DFT results

When MoTeSe in Cm is calculated with r2SCAN+rVV10, the net spin moment is 0.00 μB/atom.
We ran DFT-r2SCAN on Cd3BeS4 in P-43m and found that its net spin moment is 0.00 μB/atom.
When HfZrCu₂Ga₂ in P-6m2 is calculated with DFT-r2SCAN, the net spin moment is 0.00 μB/atom.
We ran DFT-r2SCAN on Be4Te3Se in P-4m2 and found that its net spin moment is 0.00 μB/atom.
When cubic tin dioxide in Pa-3 is calculated with DFT-r2SCAN, the net spin moment is 0.00 μB/atom.
When YCu4P2 in R-3m is calculated with DFT-r2SCAN, the net spin moment is 0.00 μB/atom.
We ran DFT-r2SCAN on AgMgGaTe₃ in Cm and found that its net spin moment is 0.00 μB/atom.
When HfV₂Ga₄ in I4/mmm is calculated with DFT-r2SCAN, the net spin moment is 0.00 μB/atom.
When Sc₅Ge₂Te₂ in Cmce is calculated with r2SCAN+rVV10 (remark: the magnetic order is undecided), the net spin moment is 0.22 μB/atom.
When xenotime holmium phosphate is calculated with r2SCAN+rVV10 (remark: 4f moments left out), the net spin moment is 0.00 μB/atom.
When MgCd₂Te₃ in Cc is calculated with HSEsol, the net spin moment is 0.00 μB/atom.
We ran r2SCAN+U on BaNiTeO6 in P312 and found that its net spin moment is 0.00 μB/atom.
When Zr₄ON in I4₁md is calculated with DFT-r2SCAN, the net spin moment is 0.00 μB/atom.
We ran r2SCAN+rVV10 on rock-salt SnS in Fm-3m and found that its net spin moment is 0.00 μB/atom.
We ran DFT-r2SCAN on ZrNbO₄ in C2/m and found that its net spin moment is 0.00 μB/atom.
We ran r2SCAN+U on Sr₂FeTaO₆ in P2₁/c and found that its net spin moment is 0.00 μB/atom.